Calculated properties

HSE06 hybrid DFT predicts that CaPtAl₃ [#42] has a bulk modulus of 83 GPa.